DFT (r2SCAN) run on Sc8AsSe3S4 in R-3m finished: average atomic basin volume of scandium from Bader analysis = 11.1 Å^3, average atomic basin volume of arsenic from Bader analysis = 29.0 Å^3, average atomic basin volume of selenium from Bader analysis = 28.7 Å^3, average atomic basin volume of sulfur from Bader analysis = 25.1 Å^3